Computed values

Ca2MgPtO6 (space group P21/c); r²SCAN; quadrupole coupling size (Mg) 1.71 MHz; highest NQR line (Mg) 0.489 MHz
C₁₃H₁₅ClMoO₃ (space group P1̄, triclinic); r²SCAN+rVV10; mean electron effective mass 22.00 m_e
H1 In1 Se2 (space group Pc, monoclinic); r²SCAN+rVV10; electrons per atom (filled shells, In 5s) 1.0; band centre from the valence band top (filled shells, In 5s) -6.18 eV; electrons per atom (filled shells, In 5p) 1.6; electrons per atom (filled shells, H 1s) 0.6; band centre from the valence band top (filled shells, H 1s) -4.57 eV; electrons per atom (filled shells, Se 4p) 4.5
Ba1 F7 Mn1 Zn1 (space group P2₁/c, monoclinic); r²SCAN+U; hole mass (along b) 4.2 m_e; hole mass (along a) 4.5 m_e
Ni1 O8 P2 Pb2 (space group P2₁/c, monoclinic); r²SCAN+U; shear modulus 33.4 GPa; Young's modulus 86.4 GPa; Poisson ratio 0.29; density 6.34 g/cm³; hydrostatic bulk modulus 69.1 GPa; universal anisotropy index 0.19
Cu1 Ir3 La2 Sn4 (space group P4̄m2, tetragonal); r²SCAN; electrons per atom (filled shells, Cu 3d) 9.7; band centre from the Fermi level (filled shells, Cu 3d) -3.17 eV; electrons per atom (filled shells, Sn 5s) 1.3; band centre from the Fermi level (filled shells, Sn 5s) -7.93 eV; electrons per atom (filled shells, Sn 5p) 2.7; band centre from the Fermi level (filled shells, Sn 5p) -3.26 eV
Ni1 Te1 Zn1 (space group R3m, rhombohedral); r²SCAN+rVV10; volume 19.2 Å³/atom
C₃₀H₃₂N₂ (space group P1̄, triclinic); r²SCAN+rVV10; electrons per atom (filled shells, C 2p) 2.9; band centre from the valence band top (filled shells, C 2p) -4.82 eV; electrons per atom (filled shells, H 1s) 0.7; band centre from the valence band top (filled shells, H 1s) -5.60 eV; electrons per atom (filled shells, N 2p) 3.3; band centre from the valence band top (filled shells, N 2p) -3.54 eV
platinum silicide (PtSi) (space group R3̄m, rhombohedral); r²SCAN; nearest neighbours (Pt–Si) 2.38 Å
Ir2 U1 Zn20 (space group Fd3̄m, cubic); r²SCAN; magnetisation 0.084 T; spin polarisation at Fermi level 22 %
Na3(H2SO4)(HSO4)3 (space group P1); r²SCAN shifted to the HSE06 gap; onset of direct absorption at 1 per μm 8.91 eV; computed onset above band gap 1.14 eV; onset of direct absorption at 10 per μm 9.83 eV; direct absorption at 589 nm 0.00 per μm; efficiency of an ideal solar cell 0.5 μm thick by direct absorption 0.0 %
Sc3 Sn1 Zn2 (space group Cmmm, orthorhombic); r²SCAN (remark: metallic, and in good metals electrons carry most of the heat); bulk over shear modulus 2.28; longitudinal sound speed 4.82 km/s; transverse sound speed 2.53 km/s; mean sound speed 2.83 km/s; Debye temperature 312 K; minimum lattice thermal conductivity 0.75 W/(m K)
Au3 Mg4 Pt1 (space group P4/mmm, tetragonal); r²SCAN; interband ε2 (3 eV) 3.8; interband ε2 (5 eV) 2.5
Au4BiSb3 (space group Pm-3m); r²SCAN; unscreened plasma energy of free electrons 9.34 eV; lowest plasmon 9.49 eV; plasmonic quality −ε1/ε2 at 633 nm 0.98; sunlight absorbed by an opaque piece 16 %; daylight through a 10 nm film 14 %; mean interband ε2 from 800 to 2500 nm 27
Ca3 Co8 P8 Y1 (space group P4/mmm, tetragonal); r²SCAN; field gradient Vzz (Y) -2.36 ×10²¹ V/m²; field gradient's asymmetry (Y) 0.00
ThSiSe (space group I4/mmm); r²SCAN; colour CIELAB (L*) 66; colour CIELAB (a*) -2; colour CIELAB (b*) -6; colour CIELAB (C*) 7